amorphous InGaZnO4 (cooled at 270 K/ps), In atom (bonded to 5 O; 3.04 Å from the defect) at an O vacancy (charge 0; the missing O was bonded to 2 In and 1 Ga; nearest metals Ga at 1.7 Å, In at 2.0 Å, In at 2.5 Å, Zn at 2.9 Å and In at 3.0 Å)
functional: r²SCAN
remark: such values missed their lab check, which had only other elements; a learned potential made the glass; the sign means little, as η is near 1
QCC C_Q for In-115: -364 MHz
asymmetry parameter η of the electric field gradient tensor: 1

amorphous indium gallium zinc oxide with an atomic ratio of In:Ga:Zn = 2:1:3, O atom (bonded to 1 In, 1 Ga and 1 Zn; 3.35 Å from the defect) at interstitial H (charge +1; as a hydroxyl; nearest metals Ga at 2.4 Å, In at 2.6 Å, In at 2.7 Å, In at 2.8 Å and In at 3.1 Å)
functional: LAK on r²SCAN geometries
remark: such values missed their lab check; a learned potential made the glass
¹⁷O quadrupole coupling constant (C_Q): 4.65 MHz